Calculated properties

Task: estimate the r²SCANh result for SnGe3O4 in P1, No. 1 (remark: doubtful: it includes the strain energy of another functional's geometry).
Answer: ΔH_mix relative to GeO (Pca21) and SnO (Pca21) -8.032 meV per atom